First-principles data

crystal & space group & system & functional & remark & result \\
\hline
monoclinic GeClBr & C2/m & - & rVV10 & doubtful: it relaxed to a cell whose proportions differ from the given one's by over 8%; without LO-TO splitting & maximum zone-center phonon frequency (no LO-TO splitting) 218 cm⁻¹ \\
In2SnPb & I-4m2 & -1% uniaxial strain along [010] & r²SCAN & - & volume per atom 28.0 A^3/atom \\
trigonal AuCuGa & P3m1 & - & r²SCAN-L & - & calculated band gap E$_{g}$ 0.00 eV \\
rhombohedral LiHgSeI & R3m & - & PBEsol & - & C$_{33}$ 36.39 GPa; C$_{44}$ 6.10 GPa; Poisson's ratio (Hill) 0.361; polycrystalline longitudinal sound velocity 2.696 km/s; shear sound speed (polycrystalline) 1.256 km/s; Debye characteristic temperature from elastic data 135.5 K \\
cubic HfCu$_{4}$Au & F-43m & on the lattice of HfNi4Au & PBEsol & - & room-temperature resistivity 24.5 uOhm cm \\
monoclinic W$_{2}$SiGe & P2/m & - & PET-OMAD-S (machine-learned potential) & - & lowest zone-centre optic mode frequency (negative when imaginary) -124.6 cm⁻¹ \\
rhombohedral Au$_{3}$NbSeTe$_{3}$ & R3m & - & PET-OMAD-S (machine-learned potential) & - & C$_{44}$ 19.58 GPa; Poisson's ratio (Hill) 0.251; polycrystalline longitudinal sound velocity 2.564 km/s; shear sound speed (polycrystalline) 1.478 km/s; Debye characteristic temperature from elastic data 158.2 K \\
orthorhombic AtCl$_{3}$ & Cmc2$_{1}$ & +3.6% shear strain between [100] and [001] & rVV10 & doubtful: it relaxed to a cell whose proportions differ from the given one's by over 8% & strain energy per atom 0.572 meV per atom; shear stress τ 0.165 GPa \\
orthorhombic Cu$_{3}$RhAl$_{4}$ & Cmmm & - & PET-OMat-S (machine-learned potential) & - & formation energy -0.44 eV per atom \\
tetragonal Pt$_{2}$AuCu$_{5}$ & I4/mmm & - & PET-OMAD-S (machine-learned potential) & - & formation energy -0.10 eV per atom \\
trigonal Ca$_{3}$Cu$_{2}$Zn$_{2}$P$_{4}$ & P-3m1 & -4.5% uniaxial strain along [0001], other dimensions held & PET-MAD-S 1.6 (machine-learned potential) & - & lowest zone-centre optic mode frequency (negative when imaginary) 61.95 cm⁻¹ \\
monoclinic Mg$_{4}$ZrSnO$_{8}$ & P2/m & - & PBEsol & - & formation energy -2.64 eV per atom \\
orthorhombic Ti$_{3}$CoIr$_{2}$Al$_{6}$ & Cmmm & at 15 GPa & rev-vdW-DF2 & - & near-Fermi-level density of states (DOS, window half-width ≈ 0.4 eV) 0.605 states/eV per atom \\
monoclinic Ca$_{3}$HfZr$_{2}$N$_{6}$ & C2/m & - & PBEsol & - & bulk modulus B 177 GPa \\
Cd2HgZn2S5 & R3m & - & PBEsol & - & calculated minimum direct band gap 0.639 eV \\
GaAlSSe2 & Cc & -4.5% biaxial strain in the (001) plane & PBEsol & without LO-TO splitting & maximum zone-center phonon frequency (no LO-TO splitting) 487 cm⁻¹ \\